Sr₂Pt₄InGa₃ (space group P4̄m2) by r2SCAN meta-GGA => Fermi-level density of states g(EF) in the presence of SOC 0.44 per eV per atom
SrMoO4 (space group Cmcm) by r2SCAN meta-GGA => bulk modulus divided by modulus of rigidity 2.54, longitudinal sound velocity 4.23 km s⁻¹, S-wave velocity VS 2.15 km s⁻¹, average speed of sound 2.41 km s⁻¹, Debye temperature (ΘD) 281 K, κL,min 0.73 W/mK [lab value: SrMoO4 (I41/a): longitudinal speed of sound 5.079 km/s (Hill average from single-crystal elastic constants, ultrasonic pulse), transverse speed of sound 2.712 km/s (Hill average from single-crystal elastic constants, ultrasonic pulse); SrMoO4 (scheelite, I41/a): Debye temperature 252 K (from elastic constants)]
C₆H₈O₄ (space group P1̄) by r2SCAN+rVV10 => mean C Bader volume 8.1 Å³, mean H Bader volume 5.6 Å³, mean O Bader volume 15.3 Å³
Ca₂AlMoO₆ (space group P2₁/c) by r2SCAN+U => average electron effective mass 1.90 mₑ
RbKBeH₄ (space group Cmcm) by r2SCAN + spin-orbit coupling => spin splitting ΔEVB 0.00 meV, valence-band linear Rashba/Dresselhaus spin-splitting coefficient 0.00 eV Å, conduction-electron spin splitting 0.00 meV, CB spin-splitting coefficient α 0.00 eV Å
MoMnNi₁₄ (space group P4/mmm) by r2SCAN meta-GGA => Js 0.76 T, Fermi-level spin polarization -66 %
K₄AuHCl₂ (space group P2/m) by r2SCAN+rVV10 shifted to the HSE06 gap => photon energy hν at the 1 per micron onset of direct absorption 3.67 eV, calculated blueshift of the absorption onset from the bandgap 0.14 eV, photon energy hν at the 10 per micron onset of direct absorption 4.12 eV, direct contribution to the absorption coefficient at 589 nm 0.00 per μm, photovoltaic efficiency limit of a 0.5 μm film from direct optical transitions 0.7 %
C₁₁H₁₈N₄O₂S₂ (space group P1̄) by r2SCAN+rVV10 => calculated electronic band gap 2.7 eV
SrPtAuBi₂ (space group P2₁/m) by r2SCAN+rVV10 => closest Pt–Bi contact distance 2.69 Å, closest Au–Bi contact distance 2.88 Å, closest Sr–Au contact distance 3.28 Å
NiCuZnGa (space group P4mm) by r2SCAN meta-GGA => mean Ni Bader volume 12.2 Å³, mean Cu Bader volume 12.6 Å³, mean Zn Bader volume 11.9 Å³, mean Ga Bader volume 12.4 Å³
Nd5As4O12Cl3 (space group P2/c) by r2SCAN meta-GGA => G 38.9 GPa, Young's modulus (Y) 99.4 GPa, lateral contraction ratio ν 0.28, crystal density 5.58 g cm⁻³, inverse volume compressibility 69.1 GPa, universal anisotropy factor AU 0.51
BaPt5Sn2 (space group Immm) by r2SCAN meta-GGA => CIELAB lightness L* 83, color coordinate a* -3, color parameter b* 7, C* (CIELAB color) 8